DFT results

| Crystal | Symmetry | Functional | Result | measured |
|---|---|---|---|---|
| LaNi2Al3 | #63 | r²SCAN | crystallographic density Dx 5.54 g/cm3; energy relative to the most stable decomposition products -22 meV per atom; cohesive energy 4.66 eV per atom; electronic DOS g(EF) 0.42 per eV per atom | - |
| ScFeCo2 | R-3m | r²SCAN | crystallographic density Dx 6.68 g/cm3; energy relative to the most stable decomposition products 41 meV per atom; cohesive energy 4.76 eV per atom; electronic DOS g(EF) 0.66 per eV per atom | - |
| Cu2AlS3 | #9 | r²SCAN | crystallographic density Dx 3.83 g/cm3; energy relative to the most stable decomposition products 3 meV per atom; cohesive energy 4.12 eV per atom; electronic DOS g(EF) 0.56 per eV per atom | - |
| IrVO5 | #62 | r2SCAN+U | crystallographic density Dx 5.01 g/cm3; energy relative to the most stable decomposition products 73 meV per atom | - |
| La2RhGe3 | #191 | r²SCAN | crystallographic density Dx 7.24 g/cm3; energy relative to the most stable decomposition products -35 meV per atom; cohesive energy 5.13 eV per atom; electronic DOS g(EF) 0.49 per eV per atom | - |
| Pr2CoC | #71 | r²SCAN | crystallographic density Dx 6.21 g/cm3; energy relative to the most stable decomposition products -20 meV per atom; electronic DOS g(EF) 0.59 per eV per atom | - |
| CrTaO4 | #109 | r2SCAN+U | crystallographic density Dx 7.54 g/cm3; energy relative to the most stable decomposition products -21 meV per atom | - |
| A15 Mo3Os | #223 | OFR2 | crystallographic density Dx 13.09 g/cm3; electronic DOS g(EF) 0.94 per eV per atom | density 13.1 g/cm³ (approximate) |
| FeB-type LaCu | - | r²SCAN | crystallographic density Dx 6.83 g/cm3; energy relative to the most stable decomposition products -9 meV per atom; cohesive energy 4.08 eV per atom; electronic DOS g(EF) 0.55 per eV per atom | - |
| Pt2S3 | R-3m | optB86b-vdW | crystallographic density Dx 9.02 g/cm3; energy relative to the most stable decomposition products 48 meV per atom; electronic DOS g(EF) 0.23 per eV per atom | - |
| HgInPSe | #160 | r²SCAN | crystallographic density Dx 6.45 g/cm3; energy relative to the most stable decomposition products 23 meV per atom; cohesive energy 2.53 eV per atom | - |
| Fe15Ir | Pm-3m | r²SCAN | crystallographic density Dx 8.94 g/cm3; energy relative to the most stable decomposition products 0 meV per atom; cohesive energy 4.87 eV per atom; electronic DOS g(EF) 0.73 per eV per atom | - |
| BiTa2O6F | #74 | r²SCAN | crystallographic density Dx 7.96 g/cm3; energy relative to the most stable decomposition products 72 meV per atom; cohesive energy 6.27 eV per atom | - |
| Hf4Fe4Ge7 | #139 | r²SCAN | crystallographic density Dx 10.43 g/cm3; energy relative to the most stable decomposition products 10 meV per atom; cohesive energy 5.19 eV per atom; electronic DOS g(EF) 0.43 per eV per atom | - |
| MnPd3O8 | #166 | r²SCAN | crystallographic density Dx 5.57 g/cm3; energy relative to the most stable decomposition products 43 meV per atom; cohesive energy 3.97 eV per atom | - |
| Ti5Ge2Sb2 | #64 | r²SCAN | crystallographic density Dx 6.43 g/cm3; energy relative to the most stable decomposition products -3 meV per atom; cohesive energy 4.70 eV per atom; electronic DOS g(EF) 0.56 per eV per atom | - |
| r-TiAl2 | - | r²SCAN | crystallographic density Dx 3.59 g/cm3; energy relative to the most stable decomposition products -20 meV per atom; cohesive energy 4.43 eV per atom; electronic DOS g(EF) 0.33 per eV per atom | density 3.512 g/cm³ (X-ray density) |
| farringtonite-type Co3(PO4)2 | - | r2SCAN+U+rVV10 | crystallographic density Dx 3.86 g/cm3; energy relative to the most stable decomposition products 6 meV per atom | density 3.8 g/cm³ (monoclinic) |
| Nb6W5Rh | Immm | r²SCAN | crystallographic density Dx 13.09 g/cm3; energy relative to the most stable decomposition products 34 meV per atom; cohesive energy 7.10 eV per atom; electronic DOS g(EF) 0.49 per eV per atom | - |
| Ti3N2 | R-3c | r²SCAN | crystallographic density Dx 5.12 g/cm3; energy relative to the most stable decomposition products 55 meV per atom; cohesive energy 6.35 eV per atom; electronic DOS g(EF) 0.39 per eV per atom | - |
| Fe3Al2Si4 | #63 | r²SCAN | crystallographic density Dx 5.06 g/cm3; energy relative to the most stable decomposition products 26 meV per atom; cohesive energy 4.68 eV per atom; electronic DOS g(EF) 0.17 per eV per atom | - |
| Sr5B4TeO14 | #128 | r²SCAN | crystallographic density Dx 4.57 g/cm3; energy relative to the most stable decomposition products -3 meV per atom; cohesive energy 5.93 eV per atom | - |
| ZrCo6Ge6 | P6/mmm | r²SCAN | crystallographic density Dx 8.72 g/cm3; energy relative to the most stable decomposition products 60 meV per atom; cohesive energy 4.59 eV per atom; electronic DOS g(EF) 0.52 per eV per atom | density 8.45 g/cm³ |
| TlPbSe2 | #59 | rev-vdW-DF2 | crystallographic density Dx 8.27 g/cm3; energy relative to the most stable decomposition products 24 meV per atom; electronic DOS g(EF) 0.49 per eV per atom | - |